Within N12, Mo_Sc in rhombohedral Sc2SbSe in R-3m (1 in 14) is found to have a density of states within about 0.4 eV of the Fermi energy of 0.498 states/eV per atom. Within BLYP, anti-NiAs-type niobium(III) nitride is found to have a density of states within about 0.4 eV of the Fermi energy of 0.222 states/eV per atom. Within DFT-PBEsol, Mg_Sn (next to 4 Au and 2 Sb) in tetragonal AuSn3Sb2 in I4/mmm (1 in 15) is found to have a density of states within about 0.4 eV of the Fermi energy of 0.465 states/eV per atom. hexagonal vanadium(IV) selenide in P6_3/mmc was studied in r2SCAN+D3(BJ), where its density of states within about 0.4 eV of the Fermi energy equals 0.475 states/eV per atom, its spin polarisation near the Fermi level equals 47.40 % and its maximum site-projected spin moment equals 1.219 Bohr magnetons. Within DFT (LDA), Ag_Cu (next to 8 Cu and 4 Rh) in tetragonal RhNiCu6 in P4/mmm (1 in 24) is found to have a density of states within about 0.4 eV of the Fermi energy of 0.781 states/eV per atom. Within r2SCAN+SOC, Cd_Ag in tetragonal Ti3Ag in P4/nmm (1 in 8) is found to have a density of states within about 0.4 eV of the Fermi energy of 1.086 states/eV per atom. Within r2SCAN+SOC, trigonal Zr2In9 in P-3m1 is found to have a density of states within about 0.4 eV of the Fermi energy of 0.413 states/eV per atom. A neutral H interstitial in ScAgGa in P31m (27-atom cell) was studied in DFT (LDA), where its density of states within about 0.4 eV of the Fermi energy equals 0.491 states/eV per atom. Within vdW-DF-cx, Ti_Zr (17-fold site) in hexagonal Zr5CSb3 in P6_3/mcm (1 in 20) is found to have a density of states within about 0.4 eV of the Fermi energy of 0.558 states/eV per atom. Within DFT-PBEsol, triclinic Zr8ZnN4 in P-1 (remark: doubtful: it relaxed to a cell whose proportions differ from the given one's by over 8%) is found to have a density of states within about 0.4 eV of the Fermi energy of 0.598 states/eV per atom. B_C (site 4 of 4) in triclinic Ta7VC8 in P-1 (1 in 16) was studied in DFT-HSE06, where its density of states within about 0.4 eV of the Fermi energy equals 0.278 states/eV per atom. Vac_Ru (q = 0) in tetragonal Nb3Ru in P4/mmm (32-atom cell) was studied in r2SCAN+SOC, where its density of states within about 0.4 eV of the Fermi energy equals 0.674 states/eV per atom. Within DFT-PBEsol, Zn_Ag in tetragonal LaAg2Al2 in I4/mmm (1 in 10) is found to have a density of states within about 0.4 eV of the Fermi energy of 0.605 states/eV per atom. Within DFT (LDA), trigonal Sn3Ge4C in P3m1 is found to have a density of states within about 0.4 eV of the Fermi energy of 0.147 states/eV per atom. Ta_Nb (site 1 of 2) in trigonal Hf2ZrNb2S10 in P3m1 (1 in 6) was studied in vdW-DF2, where its density of states within about 0.4 eV of the Fermi energy equals 0.331 states/eV per atom. A neutral N vacancy (next to 1 Nb and 5 Ti) in HfTi4NbN6 in Pm (24-atom cell) was studied in r2SCAN+SOC, where its density of states within about 0.4 eV of the Fermi energy equals 0.412 states/eV per atom.